Simulation summary

silicon at a Σ3 (110) twist grain boundary in body-centered cubic molybdenum, substituting for Mo, 4.75 solute atoms per nm² / r²SCAN + Landauer transport (remark: this method missed its lab check on pure metals' clean boundaries; may not be converged) / change in specific resistance relative to the clean grain boundary 0.297 fΩ m² / resistance-area product 1.06 fΩ m² / mean electron reflectivity 55.0 % / conductance per area from the Landauer formula 0.5205 ×10¹⁵ S/m²
Cl at the Σ11 STGB (boundary plane (113), tilt axis [1-10]) in fcc Cu, substituting for Cu, 1.18 solute atoms per nm² / PBEsol + Landauer transport (remark: the same calculation in r2SCAN missed its lab check on pure metals' clean boundaries; may not be converged) / change in specific resistance relative to the clean grain boundary 0.17 fΩ m² / resistance-area product 0.235 fΩ m² / mean electron reflectivity 21.1 % / conductance per area from the Landauer formula 0.8974 ×10¹⁵ S/m²